Within r²SCAN+U, Cu₂NiO₄Si in No. 10 is found to have a theoretical density of 5.73 g/cm^3 and an energy above the convex hull of competing phases of 62 meV per atom.
Within r²SCAN+rVV10, NaCl-type BiDy is found to have a formation energy per atom of -1.12 eV per atom. Experiment gives it a formation enthalpy of -45 kcal/mol (NaCl type).
C₁₄PSi₁₃ in No. 146 was studied in DFT-r2SCAN, where its net magnetic moment μ equals 0.00 Bohr magnetons per atom.
Within BSE on r²SCAN, Ba₂F₁₀Hf₂O₂ in No. 12 is found to have an O K-edge linear dichroism of 17.24 Mb and a redshift of the first oxygen K-edge peak from the conduction band onset by the Bethe-Salpeter equation of 5.8 eV.
Mg6ZnBe5Si6O24 in P1 was studied in PBEsol, at 300 K with vibrations, where its atomic volume at 300 K with phonon contributions (PBEsol) equals 10.90 Å^3/atom.
B₂MoO₆Y in No. 148 was studied in DFT-HSE06, where its calculated smallest direct gap equals 3.95 eV.
Rb₂SSeTe in No. 9 was studied in r²SCAN+rVV10, where its theoretical density equals 4.11 g/cm^3, its energy above the convex hull of competing phases equals 3 meV per atom and its atomisation energy per atom equals 2.98 eV per atom.
Within DFT-r2SCAN, N₅Sm₄Ta in No. 12 is found to have a plasma energy (minimum over polarisation directions) of 4.32 eV, a ratio of the second-largest to the largest principal plasma energy of 0.95, a solar-weighted absorptance of a planar surface of 49 %, a luminous transmittance in daylight (200 nm film) of 10 %, a −Re(ε)/Im(ε) at a wavelength of 555 nm of 0.00 and a reflectivity R(λ = 555 nm) of 10 %.
SbTe₂Y₂ in No. 129 was studied in a learned potential, on a structure that the potential relaxed and DFT didn't, where its MLIP-relaxed volume (no DFT relaxation) equals 28.31 Å^3/atom, its E_f (MLIP energy and geometry, not DFT-relaxed) equals -1.442 eV per atom and its MLP-predicted formation energy with respect to competing phases for a structure relaxed by the MLP only, without DFT equals 56 meV per atom.
ScTc2 in P63/mmc was studied in linear response in r²SCAN, where its electron-phonon mass enhancement parameter λ equals 1.21.
Within DFT-r2SCAN, the (001) surface plane of As₂Co₂Cs in No. 139 (ISPIN = 1) is found to have a surface energy σ of 0.32 J/m².
Within a thermal average over PBEsol's bands (fitted to HSE06's), SrCaO2 in P4/mmm is found to have a m*_cond (electrons, HSE06 bands) of 0.562 m₀.
F₄NaTm in No. 143 (temperature: 300) was studied in Boltzmann equation in r²SCAN, where its lattice thermal conductivity (κxx + κyy + κzz)/3 at 300 K in r2SCAN equals 2.4 W/(m·K), its worst-direction phonon thermal conductivity kph at 300 K (Boltzmann transport, r2SCAN) equals 2.24 W/(m·K), its ratio of maximum to minimum directional lattice thermal conductivity at 300 K from the Boltzmann transport equation with the r2SCAN functional equals 1.21, its r2SCAN average phonon linewidth-to-frequency ratio at 300 K equals 3.7 % and its relative coherence contribution to the lattice thermal conductivity at 300 K (BTE, r2SCAN) equals 20.00 %.
GaAl2As3 in P63mc was studied in r²SCAN+rVV10, where its elastic shear modulus equals 45 GPa and its E equals 113 GPa.
K₆O in No. 176 was studied in r²SCAN, for the best-conducting or the mean polarisation, where its lowest plasmon energy ħω_p (highest-conductivity or averaged polarization) equals 3.07 eV.
F₄HP in No. 62 was studied in r²SCAN+rVV10, where its average volume per atom equals 11.8 Å^3/atom.